Crystal	Symmetry	System	Method	Remark	Result
WSn2O5	P21/c	Se in an interstitial position (Se_{i})	the study of a defect in HSE06 (with r²SCAN+rVV10's lattice and size correction)	-	HSE06 donor charge transition level below the conduction band minimum 1.76 eV; HSE06 acceptor ionisation energy of the defect, measured from the top of the valence band 2.44 eV; HSE06 energy separation between the deepest defect level and the nearest band edge 1.15 eV
CdMgSi2As4	I-4	Si-site Ni (Ni_{Si})	the study of a defect in HSE06 (with r²SCAN's lattice and size correction)	-	HSE06 donor charge transition level below the conduction band minimum 1.76 eV; HSE06 acceptor ionisation energy of the defect, measured from the top of the valence band 0.40 eV; HSE06 energy separation between the deepest defect level and the nearest band edge 0.82 eV
Zn7MgSe8	F-43m	Mg-site Ti (Ti_{Mg})	the study of a defect in HSE06 (with r²SCAN's lattice and size correction)	-	HSE06 donor charge transition level below the conduction band minimum 1.00 eV; HSE06 energy separation between the deepest defect level and the nearest band edge 1.00 eV
CsPrSe2	R-3m	interstitial Ga	the study of a defect in HSE06 (with r²SCAN+rVV10's lattice and size correction)	4f levels left out	HSE06 donor charge transition level below the conduction band minimum 0.29 eV; HSE06 energy separation between the deepest defect level and the nearest band edge 1.23 eV
HgAg2GeTe2Se2	C2	Ga in an interstitial position (Ga_{i})	a hydrogen-like model (on r²SCAN+rVV10's band mass)	a hydrogen-like estimate	HSE06 donor charge transition level below the conduction band minimum 0.01 eV
InBiS3	P21/m	In-site Sn (Sn_{In})	the study of a defect in HSE06 (with r²SCAN+rVV10's lattice and size correction)	-	HSE06 donor charge transition level below the conduction band minimum 0.48 eV; HSE06 acceptor ionisation energy of the defect, measured from the top of the valence band 1.52 eV; HSE06 energy separation between the deepest defect level and the nearest band edge 0.48 eV
fluorite cerium(IV) oxide	-	missing Ce atom (V_{Ce})	the study of a defect in HSE06 (with r²SCAN's lattice and size correction)	-	HSE06 donor charge transition level below the conduction band minimum 1.94 eV; HSE06 acceptor ionisation energy of the defect, measured from the top of the valence band 1.57 eV; HSE06 energy separation between the deepest defect level and the nearest band edge 1.64 eV
scheelite-type yttrium vanadate	-	Cl in an interstitial position (Cl_{i})	the study of a defect in HSE06 (with r²SCAN's lattice and size correction)	-	HSE06 donor charge transition level below the conduction band minimum 1.83 eV; HSE06 acceptor ionisation energy of the defect, measured from the top of the valence band 2.69 eV; HSE06 energy separation between the deepest defect level and the nearest band edge 1.83 eV